Simulation summary

| compound | space group | method | energy of mixing ΔE_mix (reference states: Ti3AlC and Ti3SnC, both in space group Pm-3m) [meV/atom] |
|---|---|---|---|
| cubic Ti6AlSnC2 | Fm-3m, no. 225 | RPA@r2SCAN | -3.408 |